DFT results

Li3TiPt4 [I4/mmm, no. 139] was studied in DFT-r2SCAN, where its colour CIELAB (L*) equals 83, its colour CIELAB (a*) equals 4, its colour CIELAB (b*) equals 4 and its colour CIELAB (C*) equals 6. SrZnNi(PO4)2 [P-1, no. 2] was studied in r2SCAN+U shifted to the HSE06 gap, where its refractive index at long wavelengths equals 1.70, its electronic permittivity equals 2.89, its refractive index at 589 nm equals 1.72, its birefringence at long wavelengths equals 0.035, its birefringence at 589 nm equals 0.037 and its Abbe number equals 66. AgCu(SeO4)2 [P-1, no. 2] was studied in DFT-r2SCAN, where its bulk modulus equals 48 GPa. YMn6Ge6 [P6/mmm] was studied in DFT-r2SCAN, where its elastic constant (C11) equals 262 GPa, its elastic constant (C12) equals 63.6 GPa, its elastic constant (C13) equals 56.1 GPa, its elastic constant (C33) equals 317 GPa and its elastic constant (C44) equals 82.9 GPa. C10H14FN5O5 [P2_1, no. 4] was studied in DFT-HSE06, where its computed band gap equals 4.8 eV. Within DFT-r2SCAN, SrMg9Al2 [I4_1/amd, no. 141] is found to have a nearest neighbours (Mg–Al) of 2.93 Å and a nearest neighbours (Sr–Mg) of 3.74 Å. YbCd2 [P63/mmc] was studied in DFT-r2SCAN, where its absorption of a small sphere in water (400 to 700 nm) equals 25 μm²/μm³ and its absorption of a small sphere in water (700 to 1350 nm) equals 3.6 μm²/μm³. Within r2SCAN shifted to the HSE06 gap + spin-orbit coupling, BiAuO2 [C2/m, no. 12] is found to have a refractive index at 589 nm (at 8° from a) of 2.62, a refractive index at 589 nm (nearly perpendicular to the ab plane) of 2.79 and a refractive index at 589 nm (along b) of 2.86. Within r2SCAN+rVV10, Cs3YPu2Se6 [C2/m, no. 12] is found to have a computed least direct gap of 0.89 eV. Within DFT-r2SCAN, YPtCuGa2 [P4/nmm, no. 129] is found to have a shear modulus of 24.7 GPa, a Young's modulus of 69.2 GPa, a Poisson ratio of 0.40, a density of 9.11 g/cm³, a hydrostatic bulk modulus of 120 GPa and a universal anisotropy index of 0.48. Sc3Cu4Sn2 [P-62m, no. 189] was studied in DFT-r2SCAN, where its plasma frequency equals 3.84 eV, its rms Fermi velocity equals 4.11 ×10⁵ m/s, its resistivity times mean free path equals 14.2 ×10⁻¹⁶ Ω m², its lowest plasma frequency equals 3.49 eV, its highest plasma frequency equals 4.45 eV and its resistivity times mean free path along best axis equals 10.5 ×10⁻¹⁶ Ω m². Rh3AuGe4 [Pm, no. 6] was studied in DFT-r2SCAN, where its elastic constant (C46) equals -3.3 GPa. Within DFT-r2SCAN, ZrTi7Co5 [Imm2] is found to have an electrons per atom (filled shells, Zr 4d) of 3.3, a band centre from the Fermi level (filled shells, Zr 4d) of -1.66 eV, an electrons per atom (filled shells, Ti 3d) of 3.0, a band centre from the Fermi level (filled shells, Ti 3d) of -1.67 eV, an electrons per atom (filled shells, Co 3d) of 7.8 and a band centre from the Fermi level (filled shells, Co 3d) of -2.33 eV. Within DFT-r2SCAN, AgMgPt2O6 [Cmmm, no. 65] is found to have a mean Bader basin volume (Ag) of 16.0 Å³, a mean Bader basin volume (Mg) of 5.2 Å³, a mean Bader basin volume (Pt) of 13.4 Å³ and a mean Bader basin volume (O) of 11.2 Å³. Within DFT-r2SCAN, AgZn2Al6 [C2/c, no. 15] is found to have a states at the Fermi level per eV per atom of its element (Ag 4d) of 0.078, a states at the Fermi level per eV per atom of its element (Zn 3d) of 0.013 and a states at the Fermi level per eV per atom of its element (Al 3p) of 0.28. Within DFT-r2SCAN, Ca2Pt3CuGa4 [P-4m2, no. 115] is found to have a computed band gap with spin-orbit coupling of 0.00 eV. Rb2UI2Br4 [C2/m] was studied in r2SCAN+U, where its magnetisation equals 0.063 T. Within DFT-r2SCAN, YCo2Ga2 [P4/nmm] is found to have a log moment slope with log volume of 6.99 and a hydrostatic bulk modulus of 98.2 GPa. Within DFT-r2SCAN, Ag2AsS2 [C2/m, no. 12] is found to have a shear modulus of 9.7 GPa, a Young's modulus of 27.2 GPa, a Poisson ratio of 0.40, a density of 5.15 g/cm³, a hydrostatic bulk modulus of 43.9 GPa and a universal anisotropy index of 1.5. When Ag2AsS2 (dervillite, P2/c) is measured, the density is 5.62 g/cm³ (X-ray). Within r2SCAN+rVV10, K3Bi2ScSe6 [C2/m, no. 12] is found to have a volume of 29 Å³/atom. Within DFT-r2SCAN, YNiGa2Al4 [P4/mmm, no. 123] is found to have a states at the Fermi level of 0.18 per eV per atom. Within r2SCAN+rVV10, NaIn3Cl4 [Pmn2_1, no. 31] is found to have a field gradient Vzz (Na) of 1.11 ×10²¹ V/m², a field gradient's asymmetry (Na) of 0.01, a quadrupole coupling size (Na) of 2.79 MHz and a highest NQR line (Na) of 1.39 MHz. Within DFT-r2SCAN, TiWC2 [R-3m, no. 166] is found to have an electrons per atom (filled shells, Ti 3d) of 2.7, a band centre from the Fermi level (filled shells, Ti 3d) of -4.17 eV, an electrons per atom (filled shells, W 5d) of 4.6, an electrons per atom (filled shells, C 2p) of 3.4 and a band centre from the Fermi level (filled shells, C 2p) of -4.80 eV. Ga4Te3 [Pnnm, no. 58] was studied in r2SCAN+rVV10, where its band centre from the valence band top (filled shells, Te 5p) equals -3.07 eV. Within DFT-r2SCAN, Y2NbRu5Si2 [P4/mbm] is found to have an interband ε2 (3 eV) of 23 and an interband ε2 (5 eV) of 12. Within DFT-r2SCAN, Ca2PdP [P2_1/m, no. 11] is found to have a nearest neighbours (Pd–P) of 2.50 Å and a nearest neighbours (Ca–Pd) of 2.89 Å. C4H12Cl4Se2Te [P21/c] was studied in r2SCAN+rVV10 shifted to the HSE06 gap, where its refractive index at long wavelengths equals 2.18, its electronic permittivity equals 4.75, its refractive index at 589 nm equals 2.60, its birefringence at long wavelengths equals 0.312, its birefringence at 589 nm equals 0.794 and its onset of direct absorption at 1 per μm equals 2.36 eV. CsNaInI3 [P21/m] was studied in r2SCAN+rVV10, where its electrons per atom (filled shells, Cs 5p) equals 6.0, its band centre from the valence band top (filled shells, Cs 5p) equals -8.22 eV, its electrons per atom (filled shells, In 5s) equals 1.9, its band centre from the valence band top (filled shells, In 5s) equals -2.89 eV, its electrons per atom (filled shells, In 5p) equals 1.1 and its electrons per atom (filled shells, I 5p) equals 5.5. Within r2SCAN+U+rVV10, KPbVCl6 [P312] is found to have a nearest neighbours (V–Cl) of 2.40 Å, a nearest neighbours (Pb–Cl) of 2.87 Å and a nearest neighbours (K–Cl) of 3.09 Å. Cu5AgAu2 [Pbam] was studied in DFT-r2SCAN, where its wavelength (dip in reflectance) equals 400 nm and its reflectance (dip in reflectance) equals 43 %. Within DFT-r2SCAN, Cu4Au4Zn3 [Immm, no. 71] is found to have a nearest neighbours (Cu–Cu) of 2.52 Å, a nearest neighbours (Cu–Zn) of 2.56 Å, a nearest neighbours (Au–Zn) of 2.70 Å and a nearest neighbours (Cu–Au) of 2.70 Å. Within DFT-r2SCAN, Ba2Mn2S5 [C2/m, no. 12] is found to have a bulk over shear modulus of 1.87, a longitudinal sound speed of 4.46 km/s, a transverse sound speed of 2.49 km/s, a mean sound speed of 2.78 km/s, a Debye temperature of 285 K and a minimum lattice thermal conductivity of 0.63 W/(m K).